DFT results

α-quartz SiO2(0001) with a bare, siloxane-reconstructed surface, etch step (*O)2SiF2 + HF(g) + NH3(g) → (*O)SiF3 + *OH + NH3(g) (HF breaking the Si-O back bond, with NH3 as the proton's relay; once the site has reacted with 2 HF), 1.44 nm² slab model / r2SCAN+rVV10 / ΔE_ZPE (coadsorption of both molecules, before reaction) 0.16 eV / zero-point energy correction to the reaction energy from separated reactants to separated products 0.09 eV
zinc-blende ZnS(110) with H2S at 1:1 to the top-layer Zn, one third of it dissociated into SH and H, etch step *Zn + *SH + HF(g) + HF(g) → *Zn-F + HF(g) + H2S(g) (HF turning SH into H2S, with a second HF as the proton's relay), A = 1.22 nm² per surface cell / r2SCAN+rVV10 (remark: the reference surface relaxed to a lower form) / ZPVE correction to the pre-reaction co-adsorption energy of both molecules 0.14 eV
H/4H-SiC(000-1) at a coverage of one H on every surface C site, etch step (*Si)3CH + HF(g) + H2O(g) → (*Si)3CF + H2(g) + H2O(g) (HF replacing H, with H2O as the proton's relay), 0.98 nm² slab model / r2SCAN+rVV10 (remark: on the hexagonally stacked one of this polytype's two terraces) / ΔE_ZPE (coadsorption of both molecules, before reaction) 0.15 eV / zero-point energy correction to the reaction energy from separated reactants to separated products -0.20 eV
β-Si3N4(0001) (Cl: 6.0 nm⁻², NH: 6.0 nm⁻²), etch step (*N)2(*NH)SiCl + HF(g) + HF(g) → (*N)(*NH)SiClF + *NH + HF(g) (HF breaking the Si-N back bond (to *N), with a second HF as the proton's relay), 1.50 nm² slab model / r2SCAN+rVV10 / ΔE_ZPE (coadsorption of both molecules, before reaction) 0.12 eV / zero-point energy correction to the reaction energy from separated reactants to separated products 0.11 eV